Relaxed structures from a DFT study of SiMe3Cl adsorbed on bare IrO2(110)

They can include metastable forms and reference structures, such as a clean host or a free molecule. Learned potentials proposed many of the starting structures, and made any amorphous part.

A slab (C3ClH9Ir36O72Si), relaxed in r2SCAN+rVV10 with the first 36 atoms held:
122
Lattice="11.395 0 0 -4.3741 10.5221 0 0 0 30" pbc="T T F"
O 0 0 5
O 8.767 1.754 5
O 6.139 3.507 5
O 3.51 5.261 5
O 0.882 7.015 5
O -1.746 8.768 5
O 2.398 0.747 6.21
Ir 4.383 0.877 6.21
Ir 10.081 0.877 6.21
O 6.369 1.006 6.21
O -0.23 2.501 6.21
Ir 1.755 2.631 6.21
Ir 7.453 2.631 6.21
O 3.741 2.76 6.21
O 8.537 4.255 6.21
Ir -0.873 4.384 6.21
Ir 4.824 4.384 6.21
O 1.113 4.513 6.21
O 5.908 6.008 6.21
Ir 2.196 6.138 6.21
Ir 7.894 6.138 6.21
O -1.516 6.267 6.21
O 3.28 7.762 6.21
Ir -0.432 7.891 6.21
Ir 5.266 7.891 6.21
O 7.251 8.021 6.21
O 0.652 9.516 6.21
Ir -3.06 9.645 6.21
Ir 2.638 9.645 6.21
O 4.623 9.774 6.21
O 0 0 7.419
O 8.767 1.754 7.419
O 6.139 3.507 7.419
O 3.51 5.261 7.419
O 0.882 7.015 7.419
O -1.746 8.768 7.419
O 4.244 0.675 8.123
O 1.621 2.425 8.123
O -0.99 4.21 8.126
O 7.771 5.954 8.128
O 5.155 7.718 8.128
O 2.515 9.464 8.124
O 6.742 1.567 9.282
Ir 3.03 1.695 9.342
O 4.114 3.32 9.281
Ir 0.406 3.446 9.34
O 1.488 5.073 9.283
Ir 9.167 5.201 9.344
O -1.147 6.825 9.29
Ir 6.54 6.952 9.348
O 7.622 8.573 9.296
Ir 3.912 8.71 9.339
O 4.998 10.331 9.289
Ir 1.28 10.466 9.337
O 1.945 0.068 9.447
Ir 8.728 1.691 9.369
O -0.681 1.822 9.441
Ir 6.099 3.447 9.365
O 8.087 3.573 9.425
Ir 3.47 5.202 9.365
O 5.454 5.329 9.415
Ir 0.84 6.954 9.368
O 2.825 7.086 9.425
Ir -1.788 8.707 9.37
O 0.198 8.838 9.44
Ir 6.98 10.459 9.372
O 2.693 9.738 10.546
O 4.446 0.972 10.558
O 1.817 2.723 10.559
O -0.81 4.466 10.553
O 7.882 6.109 10.569
O 5.26 7.896 10.564
O 8.683 1.623 11.324
O 6.051 3.366 11.318
O 3.42 5.127 11.32
O 0.793 6.882 11.321
O -1.828 8.64 11.322
O 6.935 10.394 11.325
Ir 2.538 9.511 12.447
O 2.308 0.615 12.54
Ir 4.288 0.741 12.468
O -0.317 2.363 12.543
Ir 1.663 2.49 12.469
O 8.462 4.105 12.504
Ir -0.958 4.24 12.455
Ir 4.738 4.246 12.542
O 5.824 5.86 12.455
Ir 2.104 6.004 12.55
Ir 7.815 6.001 12.509
O 3.17 7.635 12.491
Ir 5.172 7.753 12.494
O 7.171 7.889 12.534
O 0.56 9.387 12.53
Ir -3.146 9.509 12.548
Ir 9.987 0.739 12.555
O 6.278 0.871 12.599
Ir 7.365 2.492 12.552
O 3.65 2.629 12.604
O 1.025 4.378 12.607
O -1.587 6.128 12.568
Ir -0.519 7.756 12.552
O 4.522 9.644 12.58
O 8.686 1.633 13.724
O 6.055 3.384 13.718
O 3.459 5.175 13.724
O 0.811 6.906 13.722
O -1.821 8.655 13.719
O 6.931 10.375 13.73
H 4.794 7.043 14.211
H 5.952 8.573 14.6
Cl 7.955 5.94 14.92
C 5.29 7.766 14.939
H 4.439 8.227 15.448
H 5.072 4.495 15.64
Si 6.242 6.604 16.049
C 5.318 5.085 16.524
H 4.386 5.359 17.025
H 7.614 8.375 17.051
H 5.912 4.468 17.201
C 7.027 7.54 17.437
H 7.684 6.897 18.026
H 6.256 7.938 18.102

A slab (C3ClH9Ir36O72Si), relaxed in r2SCAN+rVV10 with the first 36 atoms held:
122
Lattice="11.395 0 0 -4.3741 10.5221 0 0 0 30" pbc="T T F"
O 0 0 5
O 8.767 1.754 5
O 6.139 3.507 5
O 3.51 5.261 5
O 0.882 7.015 5
O -1.746 8.768 5
O 2.398 0.747 6.21
Ir 4.383 0.877 6.21
Ir 10.081 0.877 6.21
O 6.369 1.006 6.21
O -0.23 2.501 6.21
Ir 1.755 2.631 6.21
Ir 7.453 2.631 6.21
O 3.741 2.76 6.21
O 8.537 4.255 6.21
Ir -0.873 4.384 6.21
Ir 4.824 4.384 6.21
O 1.113 4.513 6.21
O 5.908 6.008 6.21
Ir 2.196 6.138 6.21
Ir 7.894 6.138 6.21
O -1.516 6.267 6.21
O 3.28 7.762 6.21
Ir -0.432 7.891 6.21
Ir 5.266 7.891 6.21
O 7.251 8.021 6.21
O 0.652 9.516 6.21
Ir -3.06 9.645 6.21
Ir 2.638 9.645 6.21
O 4.623 9.774 6.21
O 0 0 7.419
O 8.767 1.754 7.419
O 6.139 3.507 7.419
O 3.51 5.261 7.419
O 0.882 7.015 7.419
O -1.746 8.768 7.419
O 4.245 0.676 8.123
O 1.621 2.425 8.123
O -0.989 4.212 8.126
O 7.773 5.959 8.128
O 5.154 7.716 8.127
O 2.517 9.466 8.124
O 6.742 1.567 9.282
Ir 3.03 1.695 9.342
O 4.115 3.321 9.282
Ir 0.406 3.446 9.34
O 1.488 5.074 9.285
Ir 9.168 5.202 9.343
O -1.146 6.826 9.292
Ir 6.541 6.952 9.348
O 7.621 8.574 9.296
Ir 3.911 8.709 9.339
O 4.998 10.33 9.289
Ir 1.28 10.466 9.338
O 1.945 0.069 9.447
Ir 8.728 1.692 9.368
O -0.681 1.822 9.44
Ir 6.1 3.447 9.364
O 8.087 3.574 9.424
Ir 3.471 5.202 9.366
O 5.455 5.328 9.414
Ir 0.841 6.954 9.37
O 2.824 7.086 9.424
Ir -1.787 8.707 9.372
O 0.199 8.839 9.441
Ir 6.981 10.46 9.371
O 2.692 9.737 10.546
O 4.445 0.971 10.559
O 1.817 2.723 10.56
O -0.811 4.466 10.553
O 7.89 6.121 10.568
O 5.25 7.881 10.563
O 8.682 1.625 11.321
O 6.05 3.367 11.316
O 3.421 5.129 11.322
O 0.796 6.882 11.324
O -1.826 8.64 11.324
O 6.936 10.396 11.324
Ir 2.538 9.509 12.447
O 2.308 0.615 12.544
Ir 4.288 0.74 12.468
O -0.316 2.365 12.542
Ir 1.665 2.491 12.469
Ir 7.361 2.49 12.549
O 8.461 4.102 12.495
Ir -0.957 4.241 12.455
Ir 4.738 4.246 12.544
O 5.823 5.861 12.45
Ir 7.813 5.998 12.508
O 3.176 7.636 12.503
Ir 5.176 7.758 12.491
O 7.172 7.889 12.54
O 0.56 9.385 12.537
Ir -3.145 9.51 12.548
Ir 9.987 0.743 12.551
O 6.277 0.868 12.595
O 3.65 2.628 12.602
O 1.026 4.379 12.608
Ir 2.108 6.004 12.555
O -1.59 6.127 12.575
Ir -0.519 7.752 12.555
O 4.523 9.649 12.564
O 8.685 1.634 13.72
O 6.049 3.373 13.713
O 3.463 5.172 13.726
O 0.812 6.904 13.725
O -1.826 8.649 13.726
O 6.928 10.378 13.73
H 4.927 7.013 14.302
H 5.8 8.745 14.472
Cl 7.823 5.763 14.907
C 5.324 7.863 14.931
H 4.441 8.215 15.469
H -3.062 8.841 15.821
Si 6.617 7.129 16.06
C 7.786 8.416 16.667
H 5.242 5.259 16.837
H 7.236 9.221 17.162
C 5.871 6.007 17.324
H -2.887 8 17.371
H 6.638 5.491 17.905
H 5.25 6.583 18.015

A slab (C3ClH9Ir36O72Si), relaxed in r2SCAN+rVV10 with the first 36 atoms held:
122
Lattice="11.395 0 0 -4.3741 10.5221 0 0 0 30" pbc="T T F"
O 0 0 5
O 8.767 1.754 5
O 6.139 3.507 5
O 3.51 5.261 5
O 0.882 7.015 5
O -1.746 8.768 5
O 2.398 0.747 6.21
Ir 4.383 0.877 6.21
Ir 10.081 0.877 6.21
O 6.369 1.006 6.21
O -0.23 2.501 6.21
Ir 1.755 2.631 6.21
Ir 7.453 2.631 6.21
O 3.741 2.76 6.21
O 8.537 4.255 6.21
Ir -0.873 4.384 6.21
Ir 4.824 4.384 6.21
O 1.113 4.513 6.21
O 5.908 6.008 6.21
Ir 2.196 6.138 6.21
Ir 7.894 6.138 6.21
O -1.516 6.267 6.21
O 3.28 7.762 6.21
Ir -0.432 7.891 6.21
Ir 5.266 7.891 6.21
O 7.251 8.021 6.21
O 0.652 9.516 6.21
Ir -3.06 9.645 6.21
Ir 2.638 9.645 6.21
O 4.623 9.774 6.21
O 0 0 7.419
O 8.767 1.754 7.419
O 6.139 3.507 7.419
O 3.51 5.261 7.419
O 0.882 7.015 7.419
O -1.746 8.768 7.419
O 4.243 0.672 8.124
O 1.62 2.422 8.124
O -0.994 4.2 8.125
O 7.77 5.956 8.128
O 5.145 7.707 8.128
O 2.514 9.463 8.125
O 6.74 1.565 9.28
Ir 3.028 1.692 9.343
O 4.113 3.317 9.279
Ir 0.404 3.443 9.339
O 1.486 5.07 9.28
Ir 9.167 5.199 9.341
O -1.148 6.823 9.286
Ir 6.538 6.952 9.349
O 7.619 8.572 9.293
Ir 3.91 8.707 9.341
O 4.995 10.328 9.286
Ir 1.278 10.463 9.339
O 1.943 0.066 9.449
Ir 8.725 1.689 9.368
O -0.683 1.819 9.443
Ir 6.097 3.445 9.365
O 8.085 3.572 9.428
Ir 3.468 5.199 9.365
O 5.453 5.327 9.418
Ir 0.839 6.951 9.368
O 2.823 7.083 9.428
Ir -1.79 8.704 9.371
O 0.196 8.835 9.443
Ir 6.978 10.457 9.371
O 4.443 0.967 10.561
O 1.816 2.72 10.561
O -0.81 4.467 10.551
O 7.9 6.13 10.566
O 5.256 7.894 10.566
O 2.69 9.735 10.551
O 8.675 1.613 11.321
O 6.045 3.359 11.317
O 3.409 5.117 11.317
O 0.787 6.875 11.321
O -1.834 8.631 11.322
O 6.928 10.388 11.322
O 5.808 5.858 12.427
O 2.303 0.605 12.538
Ir 4.283 0.733 12.47
O -0.32 2.356 12.531
Ir 1.661 2.482 12.47
Ir 7.361 2.487 12.55
O 8.46 4.096 12.493
Ir -0.961 4.232 12.452
Ir 4.73 4.242 12.539
Ir 2.099 5.997 12.55
Ir 7.803 5.988 12.5
O 3.163 7.63 12.492
Ir 5.162 7.751 12.5
O 7.158 7.882 12.538
O 0.552 9.378 12.531
Ir -3.155 9.503 12.546
Ir 2.531 9.505 12.452
Ir 9.982 0.734 12.553
O 6.271 0.867 12.607
O 3.648 2.62 12.612
O 1.021 4.37 12.607
O -1.597 6.116 12.587
Ir -0.526 7.745 12.553
O 4.514 9.641 12.586
O 8.686 1.636 13.72
O 6.074 3.418 13.719
O 3.453 5.167 13.719
O 0.804 6.895 13.72
O -1.844 8.627 13.722
O 6.928 10.377 13.722
H 7.274 5.408 14.234
H 4.829 7.039 14.234
H 8.309 7.012 14.637
H 5.912 8.611 14.637
C 7.788 6.107 14.973
C 5.277 7.782 14.973
H 8.512 5.461 15.471
H 4.401 8.202 15.47
H 4.974 4.606 15.82
Si 6.319 6.625 16.032
C 5.36 5.186 16.663
H 5.99 4.534 17.271
H 4.516 5.516 17.27
Cl 7.066 7.747 17.584

A slab (C3ClH9Ir36O72Si), relaxed in r2SCAN+rVV10 with the first 36 atoms held:
122
Lattice="11.395 0 0 -4.3741 10.5221 0 0 0 30" pbc="T T F"
O 0 0 5
O 8.767 1.754 5
O 6.139 3.507 5
O 3.51 5.261 5
O 0.882 7.015 5
O -1.746 8.768 5
O 2.398 0.747 6.21
Ir 4.383 0.877 6.21
Ir 10.081 0.877 6.21
O 6.369 1.006 6.21
O -0.23 2.501 6.21
Ir 1.755 2.631 6.21
Ir 7.453 2.631 6.21
O 3.741 2.76 6.21
O 8.537 4.255 6.21
Ir -0.873 4.384 6.21
Ir 4.824 4.384 6.21
O 1.113 4.513 6.21
O 5.908 6.008 6.21
Ir 2.196 6.138 6.21
Ir 7.894 6.138 6.21
O -1.516 6.267 6.21
O 3.28 7.762 6.21
Ir -0.432 7.891 6.21
Ir 5.266 7.891 6.21
O 7.251 8.021 6.21
O 0.652 9.516 6.21
Ir -3.06 9.645 6.21
Ir 2.638 9.645 6.21
O 4.623 9.774 6.21
O 0 0 7.419
O 8.767 1.754 7.419
O 6.139 3.507 7.419
O 3.51 5.261 7.419
O 0.882 7.015 7.419
O -1.746 8.768 7.419
O 4.25 0.677 8.114
O 1.673 2.502 8.127
O -0.975 4.238 8.127
O 7.767 5.947 8.127
O 5.17 7.74 8.127
O 2.551 9.519 8.127
O 6.739 1.577 9.293
Ir 3.053 1.693 9.338
O 4.126 3.321 9.293
Ir 0.411 3.457 9.337
O 1.492 5.085 9.301
Ir 9.168 5.213 9.347
O -1.144 6.837 9.308
Ir 6.551 6.96 9.347
O 7.635 8.582 9.308
Ir 3.916 8.721 9.337
O 5.005 10.345 9.301
Ir 1.273 10.483 9.338
O 1.954 0.078 9.417
Ir 8.732 1.702 9.367
O -0.674 1.833 9.422
Ir 6.106 3.458 9.367
O 8.092 3.583 9.418
Ir 3.476 5.208 9.367
O 5.458 5.34 9.418
Ir 0.845 6.968 9.365
O 2.834 7.095 9.422
Ir -1.779 8.718 9.381
O 0.204 8.849 9.417
Ir 6.993 10.469 9.365
O 4.359 0.84 10.543
O -0.816 4.457 10.549
O 5.311 7.972 10.549
O 1.812 2.699 10.553
O 7.874 6.108 10.576
O 2.679 9.724 10.553
O 8.683 1.646 11.318
O 6.063 3.393 11.323
O 3.443 5.143 11.319
O 0.827 6.921 11.321
O 6.956 10.434 11.321
O -1.814 8.666 11.361
Ir -0.945 4.26 12.448
Ir 5.179 7.777 12.449
Ir 9.988 0.771 12.548
O -0.3 2.386 12.534
Ir 1.69 2.508 12.464
O 8.473 4.137 12.514
O 5.825 5.904 12.515
Ir 2.135 6.011 12.548
Ir 7.828 6.038 12.532
O 3.201 7.654 12.534
Ir 2.549 9.537 12.465
O 2.316 0.638 12.587
Ir 4.306 0.761 12.643
O 6.29 0.899 12.611
Ir 7.374 2.521 12.555
O 3.672 2.646 12.609
Ir 4.754 4.269 12.555
O 1.045 4.391 12.583
O -1.563 6.145 12.559
Ir -0.462 7.751 12.555
O 7.157 7.93 12.562
O 0.583 9.399 12.588
Ir -3.178 9.564 12.554
O 4.536 9.665 12.583
O 8.703 1.668 13.718
O 6.09 3.433 13.723
O 3.456 5.169 13.719
O 0.838 6.883 13.725
O 6.917 10.432 13.725
O -1.869 8.585 13.878
C 4.299 0.755 14.691
Cl 7.893 6.119 14.915
H 4.848 1.629 15.047
H 3.268 0.792 15.057
H 0.406 10.366 15.061
Si -2.3 7.939 15.321
H 7.094 9.333 15.649
H -0.234 6.646 15.661
C -0.864 7.299 16.266
C -3.462 9.003 16.262
H -0.247 8.143 16.59
H -2.932 9.896 16.605
H 7.565 8.465 17.138
H -1.209 6.766 17.155

A slab (C3ClH9Ir36O72Si), relaxed in rev-vdW-DF2 with the first 36 atoms held:
122
Lattice="11.4679 0 0 -4.4021 10.5894 0 0 0 30.192" pbc="T T F"
O 0 0 5.032
O 8.823 1.765 5.032
O 6.178 3.529 5.032
O 3.533 5.295 5.032
O 0.888 7.06 5.032
O -1.757 8.824 5.032
O 2.413 0.752 6.25
Ir 4.411 0.883 6.25
Ir 10.146 0.883 6.25
O 6.41 1.012 6.25
O -0.232 2.517 6.25
Ir 1.766 2.648 6.25
Ir 7.501 2.648 6.25
O 3.765 2.778 6.25
O 8.592 4.282 6.25
Ir -0.879 4.412 6.25
Ir 4.855 4.412 6.25
O 1.12 4.542 6.25
O 5.946 6.046 6.25
Ir 2.21 6.177 6.25
Ir 7.944 6.177 6.25
O -1.526 6.307 6.25
O 3.301 7.812 6.25
Ir -0.435 7.941 6.25
Ir 5.3 7.941 6.25
O 7.297 8.072 6.25
O 0.656 9.577 6.25
Ir -3.08 9.707 6.25
Ir 2.655 9.707 6.25
O 4.653 9.837 6.25
O 0 0 7.467
O 8.823 1.765 7.467
O 6.178 3.529 7.467
O 3.533 5.295 7.467
O 0.888 7.06 7.467
O -1.757 8.824 7.467
O 4.249 0.645 8.188
O 1.608 2.407 8.189
O -1.035 4.185 8.194
O 7.782 5.939 8.198
O 5.151 7.707 8.198
O 2.499 9.471 8.191
O 6.773 1.557 9.326
O 4.128 3.322 9.326
O 1.484 5.087 9.328
O -1.168 6.849 9.336
O 7.657 8.608 9.342
O 5.016 10.377 9.334
Ir 3.036 1.686 9.408
Ir 8.771 1.683 9.432
Ir 0.394 3.448 9.407
Ir 6.125 3.449 9.427
Ir 3.479 5.215 9.428
Ir 9.214 5.213 9.413
Ir 0.832 6.979 9.431
Ir 6.569 6.977 9.419
Ir -1.812 8.743 9.433
Ir 3.922 8.746 9.408
Ir 1.275 10.513 9.404
Ir 7.012 10.506 9.435
O 1.944 0.049 9.529
O -0.699 1.812 9.525
O 8.124 3.574 9.511
O 5.475 5.341 9.501
O 2.828 7.11 9.51
O 0.185 8.874 9.525
O 4.464 0.965 10.63
O 1.821 2.727 10.631
O -0.818 4.484 10.624
O 7.934 6.146 10.648
O 5.292 7.95 10.641
O 2.702 9.794 10.617
O 8.718 1.601 11.402
O 6.067 3.351 11.394
O 3.416 5.125 11.395
O 0.775 6.895 11.399
O -1.859 8.666 11.4
O 6.96 10.432 11.403
O 5.839 5.864 12.533
Ir 2.527 9.538 12.542
Ir 4.291 0.711 12.568
Ir 10.028 0.709 12.643
Ir 1.651 2.471 12.568
Ir 7.387 2.472 12.638
O 8.498 4.098 12.602
Ir -0.986 4.23 12.551
Ir 4.743 4.236 12.624
Ir 2.093 6.006 12.635
Ir 7.842 6.003 12.597
O 3.166 7.655 12.587
Ir -0.546 7.771 12.64
Ir 5.18 7.769 12.578
O 7.191 7.902 12.624
O 0.542 9.418 12.645
Ir -3.189 9.537 12.635
O 2.302 0.589 12.656
O 6.291 0.838 12.706
O -0.338 2.346 12.656
O 3.647 2.607 12.71
O 1.006 4.366 12.713
O -1.621 6.127 12.671
O 4.522 9.67 12.679
O 8.716 1.608 13.818
O 6.07 3.374 13.809
O 3.463 5.178 13.815
O 0.794 6.914 13.816
O -1.859 8.671 13.814
O 6.946 10.398 13.825
H 4.809 7.046 14.309
H 5.953 8.607 14.704
Cl 7.972 5.932 15.019
C 5.294 7.784 15.041
H 4.428 8.239 15.549
H 5.058 4.524 15.824
Si 6.268 6.641 16.169
C 5.344 5.128 16.697
H 7.68 8.442 17.094
H 4.426 5.421 17.231
H 5.958 4.509 17.367
C 7.095 7.614 17.52
H 7.765 6.979 18.116
H 6.333 8.036 18.195

A slab (C3ClH9Ir36O72Si), relaxed in vdW-DF2 with the first 36 atoms held:
122
Lattice="11.7722 0 0 -4.5189 10.8703 0 0 0 30.993" pbc="T T F"
O 0 0 5.166
O 9.057 1.812 5.166
O 6.342 3.623 5.166
O 3.626 5.435 5.166
O 0.911 7.247 5.166
O -1.804 9.058 5.166
O 2.477 0.772 6.416
Ir 4.528 0.906 6.416
Ir 10.415 0.906 6.416
O 6.58 1.039 6.416
O -0.238 2.584 6.416
Ir 1.813 2.718 6.416
Ir 7.7 2.718 6.416
O 3.865 2.851 6.416
O 8.82 4.396 6.416
Ir -0.902 4.529 6.416
Ir 4.984 4.529 6.416
O 1.15 4.662 6.416
O 6.104 6.207 6.416
Ir 2.269 6.341 6.416
Ir 8.155 6.341 6.416
O -1.566 6.474 6.416
O 3.389 8.019 6.416
Ir -0.446 8.152 6.416
Ir 5.44 8.152 6.416
O 7.491 8.287 6.416
O 0.674 9.831 6.416
Ir -3.161 9.964 6.416
Ir 2.725 9.964 6.416
O 4.776 10.098 6.416
O 0 0 7.665
O 9.057 1.812 7.665
O 6.342 3.623 7.665
O 3.626 5.435 7.665
O 0.911 7.247 7.665
O -1.804 9.058 7.665
O 4.391 0.703 8.412
O 1.678 2.513 8.412
O -1.04 4.335 8.419
O 8.011 6.133 8.424
O 5.315 7.95 8.423
O 2.59 9.756 8.414
O 6.965 1.617 9.6
O 4.25 3.428 9.599
O 1.535 5.24 9.6
O -1.186 7.051 9.609
O 7.875 8.857 9.614
O 5.161 10.673 9.606
Ir 9.017 1.749 9.688
Ir 3.13 1.751 9.666
Ir 0.418 3.561 9.665
Ir 6.301 3.561 9.684
Ir 3.585 5.374 9.684
Ir 9.471 5.374 9.675
O 5.635 5.505 9.749
Ir 0.869 7.185 9.687
Ir 6.76 7.183 9.68
Ir -1.846 8.996 9.689
Ir 4.039 8.999 9.668
Ir 1.324 10.811 9.664
Ir 7.212 10.807 9.69
O 2.01 0.073 9.767
O -0.703 1.883 9.764
O 8.354 3.692 9.755
O 2.919 7.32 9.756
O 0.206 9.132 9.765
O 4.582 0.989 10.925
O 1.868 2.797 10.925
O -0.84 4.602 10.921
O 8.156 6.33 10.949
O 5.455 8.193 10.936
O 2.772 10.051 10.917
O 8.977 1.684 11.713
O 6.255 3.484 11.705
O 3.535 5.303 11.706
O 0.826 7.121 11.711
O -1.881 8.939 11.71
O 7.173 10.752 11.713
Ir 4.437 0.773 12.918
Ir 1.725 2.582 12.917
Ir -0.983 4.389 12.902
O 6.017 6.069 12.911
Ir 8.077 6.208 12.947
Ir 5.349 8.024 12.907
Ir 2.628 9.835 12.899
O 2.394 0.649 13.013
Ir 10.326 0.774 12.996
O -0.317 2.456 13.014
Ir 7.613 2.583 12.991
O 8.751 4.252 12.963
Ir 4.897 4.393 12.978
Ir 2.178 6.209 12.989
O -1.636 6.336 13.025
O 3.286 7.9 12.958
Ir -0.531 8.022 12.993
O 7.408 8.16 12.99
O 0.588 9.71 13.008
Ir -3.244 9.836 12.988
O 4.677 9.971 13.041
O 6.489 0.905 13.065
O 3.774 2.719 13.063
O 1.061 4.527 13.068
O 8.977 1.694 14.193
O 6.262 3.509 14.185
O 3.569 5.338 14.19
O 0.841 7.138 14.191
O -1.881 8.944 14.189
O 7.169 10.734 14.198
H 5.043 7.429 14.867
H 6.168 8.837 15.362
Cl 8.224 6.134 15.486
C 5.529 8.014 15.687
H 5.064 4.781 16.198
H 4.689 8.435 16.247
Si 6.489 6.745 16.705
C 5.522 5.199 17.095
H 6.163 4.438 17.546
H 4.724 5.446 17.804
H 7.933 8.401 17.866
C 7.324 7.55 18.178
H 7.964 6.84 18.706
H 6.564 7.908 18.88

A slab (C3ClH9Ir36O72Si), relaxed in rev-vdW-DF2 with the first 36 atoms held:
122
Lattice="11.4679 0 0 -4.4021 10.5894 0 0 0 30.192" pbc="T T F"
O 0 0 5.032
O 8.823 1.765 5.032
O 6.178 3.529 5.032
O 3.533 5.295 5.032
O 0.888 7.06 5.032
O -1.757 8.824 5.032
O 2.413 0.752 6.25
Ir 4.411 0.883 6.25
Ir 10.146 0.883 6.25
O 6.41 1.012 6.25
O -0.232 2.517 6.25
Ir 1.766 2.648 6.25
Ir 7.501 2.648 6.25
O 3.765 2.778 6.25
O 8.592 4.282 6.25
Ir -0.879 4.412 6.25
Ir 4.855 4.412 6.25
O 1.12 4.542 6.25
O 5.946 6.046 6.25
Ir 2.21 6.177 6.25
Ir 7.944 6.177 6.25
O -1.526 6.307 6.25
O 3.301 7.812 6.25
Ir -0.435 7.941 6.25
Ir 5.3 7.941 6.25
O 7.297 8.072 6.25
O 0.656 9.577 6.25
Ir -3.08 9.707 6.25
Ir 2.655 9.707 6.25
O 4.653 9.837 6.25
O 0 0 7.467
O 8.823 1.765 7.467
O 6.178 3.529 7.467
O 3.533 5.295 7.467
O 0.888 7.06 7.467
O -1.757 8.824 7.467
O 4.246 0.634 8.181
O 1.634 2.442 8.193
O -1.031 4.197 8.195
O 7.784 5.937 8.195
O 5.159 7.718 8.195
O 2.515 9.506 8.193
O 6.767 1.561 9.332
O 4.134 3.318 9.332
O 1.485 5.092 9.34
O -1.168 6.855 9.348
O 7.667 8.612 9.348
O 5.02 10.385 9.34
Ir 3.054 1.68 9.405
Ir 8.771 1.687 9.429
Ir 0.395 3.452 9.405
Ir 6.128 3.454 9.429
Ir 3.481 5.217 9.429
Ir 9.212 5.22 9.415
Ir 0.833 6.988 9.428
Ir 6.574 6.98 9.415
Ir -1.808 8.748 9.444
Ir 3.924 8.75 9.405
Ir 1.268 10.524 9.405
Ir 7.021 10.511 9.428
O 1.949 0.051 9.505
O -0.697 1.818 9.514
O 8.126 3.579 9.508
O 5.475 5.347 9.508
O 2.834 7.114 9.514
O 0.187 8.879 9.505
O 4.374 0.827 10.621
O 1.818 2.71 10.624
O -0.821 4.483 10.621
O 5.343 8.023 10.621
O 2.693 9.778 10.624
O 7.92 6.141 10.655
O 8.711 1.613 11.396
O 6.072 3.37 11.398
O 3.435 5.133 11.396
O 0.803 6.923 11.399
O -1.855 8.678 11.436
O 6.972 10.459 11.4
Ir -0.982 4.238 12.543
Ir 5.178 7.78 12.543
Ir 10.019 0.728 12.635
O -0.331 2.359 12.645
Ir 1.667 2.475 12.561
Ir 7.39 2.49 12.639
O 8.5 4.12 12.611
Ir 4.752 4.25 12.639
O 5.831 5.901 12.611
Ir 2.116 6.001 12.635
Ir 7.847 6.032 12.62
O 3.193 7.66 12.645
Ir -0.497 7.754 12.639
Ir 2.534 9.549 12.561
Ir -3.229 9.576 12.639
O 2.299 0.599 12.688
Ir 4.302 0.719 12.732
O 6.298 0.853 12.709
O 3.66 2.613 12.709
O 1.017 4.366 12.691
O -1.604 6.134 12.659
O 7.167 7.933 12.659
O 0.558 9.413 12.688
O 4.529 9.675 12.691
O 8.726 1.632 13.812
O 6.096 3.407 13.815
O 3.447 5.154 13.812
O 0.811 6.879 13.818
O 6.929 10.449 13.818
O -1.913 8.591 13.967
C 4.303 0.721 14.794
Cl 7.897 6.11 15.014
H 4.878 1.591 15.142
H 3.267 0.788 15.165
H 0.368 10.384 15.165
Si -2.348 7.938 15.424
H -0.27 6.629 15.749
H 7.131 9.378 15.749
C -0.904 7.281 16.366
C -3.504 9.021 16.37
H -0.285 8.125 16.708
H -2.952 9.903 16.732
H 7.574 8.475 17.242
H -1.258 6.73 17.25
